* gas-phase reaction CoCl2 + CH3OH → Co(CH3O)Cl + HCl: ωB97X-D3(BJ) Co-Cl distance (reacting bond in the first reactant) 2.09 Å, Co-Cl Mayer bond order (reacting bond in the first reactant) 1.13, Hirshfeld charge on the Co in the first reactant 0.44 e, H-O distance (reacting bond in the second reactant) 0.96 Å, H-O Mayer bond order (reacting bond in the second reactant) 0.98
* the gas-phase ligand exchange CoCl2 + SiH3N(CH3)2 → Co(N(CH3)2)Cl + SiH3Cl: ωB97X-D3(BJ) Co-Cl distance (reacting bond in the first reactant) 2.09 Å, Co-Cl Mayer bond order (reacting bond in the first reactant) 1.13, Hirshfeld charge on the Co in the first reactant 0.44 e, Si-N distance (reacting bond in the second reactant) 1.72 Å, Si-N Mayer bond order (reacting bond in the second reactant) 1.11, Hirshfeld charge on the Si in the second reactant 0.34 e